- IrGe$_2$ (Cmce, No. 64): r²SCAN+rVV10 ħω_p,a 3.18 eV, Drude plasma frequency for E ∥ b 5.76 eV, ħω_p,c 5.78 eV, maximum plasma frequency over all directions 5.78 eV